Simulation summary

Task: estimate the LDA result for an NbOI2-type monolayer of NbOCl2 (at -2% strain along the metal-oxygen chain axis with the other axis held, relaxed from a polar start) (remark: the same calculation in r2SCAN+rVV10 missed its lab check; it has no polar well).
Answer: metal off-center displacement along the metal–oxygen chain axis 0.000 Å